crystal	symmetry	functional	remark	Sr$_2$AlNbO$_6$–Pb$_2$AlNbO$_6$ mixing energy (Fm$\bar{3}$m endmembers as reference) [meV per atom]
AlNbO$_6$PbSr	F$\bar{4}$3m	HSE06	doubtful: the cell and its end members may not have kept one structure	-0.524